DFT results

CdIn₂GeAs₄ [I-42m] / GGA-PBEsol / single-crystal elastic constant C44 37.22 GPa / Poisson's ratio (Voigt–Reuss–Hill average) 0.297 / polycrystalline P-wave velocity 4.145 km s⁻¹ / transverse sound velocity vt of the polycrystalline aggregate 2.227 km s⁻¹ / Debye temperature from elastic wave velocities 248.3 K
CdIn₂SiAs₄ [I-42m] / vdW-DF-cx / single-crystal elastic constant C44 35.88 GPa / Poisson's ratio (Voigt–Reuss–Hill average) 0.298 / polycrystalline P-wave velocity 4.184 km s⁻¹ / transverse sound velocity vt of the polycrystalline aggregate 2.245 km s⁻¹ / Debye temperature from elastic wave velocities 249.7 K
Cs₃InF₄ [R3m] / PET-MAD-S 1.6+D3(BJ) (machine-learned potential) / single-crystal elastic constant C44 9.90 GPa / Poisson's ratio (Voigt–Reuss–Hill average) 0.321 / polycrystalline P-wave velocity 2.746 km s⁻¹ / transverse sound velocity vt of the polycrystalline aggregate 1.411 km s⁻¹ / Debye temperature from elastic wave velocities 158.6 K
Cu₄PtAg₄ [I4/mmm] / MACE-MPA-0 (machine-learned potential) / single-crystal elastic constant C44 57.07 GPa / maximum phonon frequency at Γ (simulation cell) 173.7 cm-1 / Poisson's ratio (Voigt–Reuss–Hill average) 0.359 / polycrystalline P-wave velocity 3.756 km s⁻¹ / transverse sound velocity vt of the polycrystalline aggregate 1.760 km s⁻¹ / Debye temperature from elastic wave velocities 238.1 K
Y4NbN5 [I4] / PET-OMat-S (machine-learned potential) / single-crystal elastic constant C44 115.6 GPa / Poisson's ratio (Voigt–Reuss–Hill average) 0.213 / polycrystalline P-wave velocity 7.326 km s⁻¹ / transverse sound velocity vt of the polycrystalline aggregate 4.423 km s⁻¹ / Debye temperature from elastic wave velocities 608.6 K
LiAgSO₄ [I-4] / MACE-MPA-0 (machine-learned potential) / single-crystal elastic constant C44 11.15 GPa / Poisson's ratio (Voigt–Reuss–Hill average) 0.381 / polycrystalline P-wave velocity 4.004 km s⁻¹ / transverse sound velocity vt of the polycrystalline aggregate 1.759 km s⁻¹ / Debye temperature from elastic wave velocities 240.6 K
Ti₄InGeC₂ [P-6m2] / SevenNet-0 (machine-learned potential) / single-crystal elastic constant C44 59.38 GPa / Poisson's ratio (Voigt–Reuss–Hill average) 0.311 / polycrystalline P-wave velocity 6.053 km s⁻¹ / transverse sound velocity vt of the polycrystalline aggregate 3.173 km s⁻¹ / Debye temperature from elastic wave velocities 435.0 K
TaWCo₄ [P6₃mc] / PET-OMat-S (machine-learned potential) / single-crystal elastic constant C44 76.81 GPa / Poisson's ratio (Voigt–Reuss–Hill average) 0.306 / polycrystalline P-wave velocity 5.174 km s⁻¹ / transverse sound velocity vt of the polycrystalline aggregate 2.735 km s⁻¹ / Debye temperature from elastic wave velocities 394.0 K